{"compound": "CdI2", "system": "two-dimensional structure", "method": "LDA", "IP [eV]": 6.17}
{"compound": "La3CoBi", "space_group": "I4/mcm", "system": "(100) surface, 11.2 Å film", "method": "PBEsol", "vacuum work function [eV]": 2.31}
{"compound": "Fe2B", "space_group": "I4/mcm, #140", "system": "(100)-oriented surface, 7.5 Å slab", "method": "SevenNet-0 (machine-learned potential)", "specific surface energy [J m⁻²]": 3.10}
{"compound": "ThBaSb2", "space_group": "R-3m, #166", "system": "(11-20)-oriented surface, 4.6 Å slab", "method": "HISS", "calculated min. direct gap [eV]": 1.824}
{"compound": "Ti2N", "space_group": "P-31m", "system": "(10-11) surface, 12.9 Å film", "method": "BEEF-vdW", "remark": "doubtful: it includes the strain energy of another functional's geometry", "specific surface energy [J m⁻²]": 2.26}
{"compound": "VWZr2C4", "space_group": "R3m, #160", "method": "N12", "mean density of states in a window of roughly ±0.2 eV centred on E_F [states/eV per atom]": 0.411}
{"compound": "Cu2GeSe3", "space_group": "Cmc21", "system": "(100) surface, 17.5 Å film", "method": "r2SCAN", "EA [eV]": 4.35}
{"compound": "Co3Si", "space_group": "I4/mcm, #140", "system": "(101)-oriented surface, 8.0 Å slab", "method": "PBEsol", "total magnetic moment per atom [μ_B/atom]": 0.82}